DFT results

Formula; Case; Functional; Remark; Result
amorphous InGaZnO4 (cooled at 3 K/ps); Zn atom (bonded to 4 O at 1.93 to 2.03 Å), defect-free, quenched sample 2; HSE06 on r2SCAN geometries; "such values missed their lab check; a learned potential made the glass"; ⁶⁷Zn quadrupolar coupling constant C_Q 14.7 MHz
amorphous In-Ga-Zn oxide (In:Ga:Zn = 1:1:4); "Zn atom (bonded to 4 O; 1.92 Å from the defect) at an O vacancy (charge +2; the missing O was bonded to 1 In and 3 Zn; nearest metals Zn at 1.9 Å, Zn at 2.1 Å, In at 2.2 Å, Zn at 2.5 Å and Zn at 3.6 Å)"; DFT (r2SCAN); "such values missed their lab check; a learned potential made the glass"; "⁶⁷Zn quadrupolar coupling constant C_Q 24.1 MHz; quadrupolar asymmetry parameter ηQ 0.74"
amorphous In-Ga-Zn oxide (In:Ga:Zn = 5:1:6); "Zn atom (bonded to 4 O; 3.81 Å from the defect) at an O vacancy (charge +2; the missing O was bonded to 1 In, 1 Ga and 2 Zn; nearest metals Zn at 2.0 Å, Ga at 2.1 Å, In at 2.3 Å, Zn at 2.8 Å and Zn at 3.0 Å)"; HSE06 on r2SCAN geometries; "such values missed their lab check; a learned potential made the glass; the sign means little, as η is near 1"; ⁶⁷Zn quadrupolar coupling constant C_Q -22.5 MHz
amorphous In-Zn oxide (In:Zn = 1:5); "Zn atom (bonded to 4 O; 2.87 Å from the defect) at interstitial H (charge +1; as a hydroxyl; nearest metals Zn at 2.3 Å, Zn at 2.4 Å, Zn at 2.4 Å, Zn at 2.5 Å and Zn at 2.9 Å)"; LAK on r2SCAN geometries; "such values missed their lab check; a learned potential made the glass; includes a lasting rearrangement of the glass"; ⁶⁷Zn quadrupolar coupling constant C_Q 12.7 MHz